Simulation summary

DFT (r2SCAN) predicts that hexagonal intermetallic LaCu [P6₃/mmc] (at the lattice parameters of LaIr) (remark: doubtful) has an average Fermi velocity of 2.773 10⁵ m/s.
DFT (PBEsol) predicts that tetragonal intermetallic Sc₂RuPd [P4/mmm] (at the lattice parameters of Sc₂RuNi) (remark: doubtful) has an average Fermi velocity of 4.775 10⁵ m/s.
DFT (LDA) predicts that cubic intermetallic CaZn₂Sn [Fm-3m] (remark: doubtful) has an average Fermi velocity of 6.576 10⁵ m/s.
DFT (r2SCAN) predicts that Sc2AuIn [P4/mmm] (remark: doubtful) has an average Fermi velocity of 3.828 10⁵ m/s.
MS-B86bl predicts that Ag3Al [Pmm2] (remark: doubtful) has an average Fermi velocity of 8.836 10⁵ m/s.
DFT (r2SCAN) predicts that MgZr [P-3m1] (remark: doubtful) has an average Fermi velocity of 3.346 10⁵ m/s.
DFT (r2SCAN) gives RuPt3 [P4/mmm] (remark: doubtful) an average Fermi velocity of 3.592 10⁵ m/s.
rSCAN gives monoclinic ordered PtGe₀.₅Si₀.₅ [Cm] (remark: doubtful) an average Fermi velocity of 11.04 10⁵ m/s.
DFT (LDA) gives cubic intermetallic ScZrRuIr [F-43m] (remark: doubtful) an average Fermi velocity of 3.558 10⁵ m/s.
TASK gives trigonal BaSbAs [P3m1] (remark: doubtful) an average Fermi velocity of 6.521 10⁵ m/s.
DFT (PBEsol) predicts that CsCl-type MnPd ((110)-plane biaxial strain: +2%) (remark: not the ground state; doubtful) has an average Fermi velocity of 4.994 10⁵ m/s and an E_strain of 8.205 meV atom⁻¹.
DFT (PBEsol) gives orthorhombic ordered Hf₀.₂₅Zr₀.₇₅ [Pmm2] (remark: doubtful) an average Fermi velocity of 2.830 10⁵ m/s.
r2SCAN+SOC predicts that rhombohedral intermetallic BaCu₃ [R-3m] (at the lattice parameters of BaPt₃) (remark: doubtful) has an average Fermi velocity of 5.762 10⁵ m/s.
LAK gives beta-zirconium monosilicide [Cmcm] ((010) in-plane biaxial strain of +3%, no out-of-plane cell relaxation) (remark: doubtful) an average Fermi velocity of 4.213 10⁵ m/s.
HSE12s gives trigonal AuPbAs (gold lead arsenide) [P3m1] (remark: doubtful) an average Fermi velocity of 10.59 10⁵ m/s.
OFR2 predicts that tetragonal intermetallic SrPb₂Bi [P4/mmm] ((110)-plane biaxial strain: +0.8%) has an average Fermi velocity of 6.217 10⁵ m/s, an E_strain of 1.167 meV atom⁻¹ and a ⟨σ∥⟩ (tension positive) of 0.660 GPa.
WC gives hexagonal SnAs (tin monoarsenide) [P6₃/mmc] (remark: doubtful) an average Fermi velocity of 9.056 10⁵ m/s.
hybrid DFT (HSE06) predicts that tetragonal intermetallic SrLa₂Ag [P4mm] (remark: doubtful) has an average Fermi velocity of 2.620 10⁵ m/s.
DFT (LDA) gives LuSi [Cmcm] (remark: doubtful) an average Fermi velocity of 4.886 10⁵ m/s.
vdW-DF3-opt1 predicts that hcp iridium (remark: doubtful) has an average Fermi velocity of 5.257 10⁵ m/s.
r2SCAN+SOC gives La2SrIn [P4/mmm] an average Fermi velocity of 1.987 10⁵ m/s.
DFT (PBEsol) gives monoclinic intermetallic Ag₂In [C2/m] (at the lattice parameters of Mg₂In) (remark: doubtful) an average Fermi velocity of 11.09 10⁵ m/s.
hybrid DFT (HSE06) gives orthorhombic ordered Ba₀.₇₅Ca₀.₂₅ [Pmm2] (remark: doubtful) an average Fermi velocity of 1.999 10⁵ m/s.
DFT (PBEsol) gives tetragonal intermetallic Pt₂CdAl [P4/mmm] (remark: doubtful) an average Fermi velocity of 7.663 10⁵ m/s.
DFT (PBEsol) gives tetragonal intermetallic AgAuSn₂ [P4/mmm] (remark: doubtful) an average Fermi velocity of 8.526 10⁵ m/s.
HISS predicts that L12 trititanium aluminide (remark: doubtful) has an average Fermi velocity of 3.507 10⁵ m/s.
DFT (r2SCAN) predicts that cubic intermetallic W₂CrFe [Fm-3m] (at the lattice parameters of Ta₂CrFe) (remark: doubtful) has an average Fermi velocity of 2.961 10⁵ m/s.
DFT (PBEsol) predicts that cubic intermetallic ZnCo₂Ga [Fm-3m] has an average Fermi velocity of 3.602 10⁵ m/s.
DFT (PBEsol) predicts that tetragonal intermetallic YGaAl₂ [P4/mmm] (remark: doubtful) has an average Fermi velocity of 6.718 10⁵ m/s.
DFT (r2SCAN) gives cubic intermetallic PtAg₃ [Pm-3m] ((111)-plane biaxial strain: +2%) (remark: doubtful) an average Fermi velocity of 10.07 10⁵ m/s.
DFT (PBEsol) predicts that orthorhombic intermetallic PdSnBi₂ [Cmmm] (at the lattice parameters of PdSnSb₂) (remark: doubtful) has an average Fermi velocity of 8.784 10⁵ m/s.
DFT (LDA) predicts that omega-titanium (+2.4% axial strain in the [1-100] direction) has an average Fermi velocity of 2.223 10⁵ m/s, an E_strain of 4.960 meV atom⁻¹ and a uniaxial tensile stress (negative in compression) of 3.773 GPa.